{"compound": "SnSi5C4Ge2", "space_group": "Cm", "system": "+1.5% biaxial strain in the (010) plane", "method": "SevenNet-l3i5 (machine-learned potential)", "volume [Å³ per atom]": 14.9}